First-principles data

When near-interface V_O in a Hf0.5Zr0.5O2/SiO2/Si(001) heterostructure (1.7 Å into the amorphous Hf0.5Zr0.5O2 from interface 2, the first interface of SiO2 with Hf0.5Zr0.5O2, total charge +1, reaction: H in the O vacancy → the vacancy + H on a nearby anion) is calculated with DFT (r2SCAN) (remark: one path at one site in one model; not checked against measurements), the ETS − EIS is 2.06 eV, the Ea,rev is 0.19 eV and the reaction energy is 1.87 eV.